| compound | symmetry | case | method | remark | result |
|---|---|---|---|---|---|
| GeSiO4 | P-6m2 | at 8 GPa | GGA-PBEsol | doubtful | hole mass (harmonic mean over directions) 1.762 m_e |
| Cd4S3Se | P-43m | +1% uniaxial strain along [110] | GLLB-SC | - | electron effective mass 0.14 m_e |
| orthorhombic TiNbRu4PtAl3 | Amm2, orthorhombic | - | r²SCAN | doubtful | density of states within about 0.2 eV of the Fermi level 0.212 states/eV per atom |
| trigonal As4NI | P3m1, trigonal | - | DFT-LDA | - | computed band gap 0.00 eV |